Within LAK, MgSn₃O₄ (space group Amm2, No. 38) is found to have a hole effective mass (harmonic mean over directions) of 0.802 mₑ.